| Crystal | Space group | Case | Functional | Remark | Defect formation energy without geometry optimisation [eV] | Δμ$_{tot}$ [μB] |
|---|---|---|---|---|---|---|
| CuAuSn | I4/mmm | neutral Sn vacancy, Sn-rich | DFT (r2SCAN) | ends as Au on Sn's site beside a vacancy of Au | 1.54 | 0.0 |
| NbTaLi$_2$O$_6$ | R3 | neutral tantalum-site vacancy (V$_\text{Ta}$), μ_Ta at the Ta-rich limit | DFT (r2SCAN) | - | 20.43 | 1 |
| Cu$_2$Y | Imma | neutral copper-site vacancy (V$_\text{Cu}$), μ_Cu at the Cu-rich limit | DFT (r2SCAN) | - | 1.07 | 0.0 |
| Zr5C4 | R-3m | neutral Zr vacancy, site 6c at 0 0 0.2, Zr-rich | DFT (r2SCAN) | - | 4.36 | -1.6 |